Calculated properties

According to HSE, Ti2Ir2RhPt3 in Fmmm has a B0 of 293 GPa.